Calculated properties

When the (110) face of Y2RhPd in #225 (4.8 Å thick film) is calculated with DFT (r2SCAN), the surface energy γ is 1.10 J m⁻². When the (100) face of V4Co5 in #139 (7.6 Å thick film) is calculated with DFT (r2SCAN), the surface energy γ is 3.35 J m⁻². When the (111) surface of AuGa2 in Fm-3m (7.0 Å film) is calculated with PET-MAD-S 1.6 (machine-learned potential), the surface energy γ is 0.77 J m⁻². When the (100) face of La2NBi in #129 (11.9 Å thick film) is calculated with BLYP (remark: doubtful: it includes the strain energy of another functional's geometry), the surface energy γ is 0.66 J m⁻².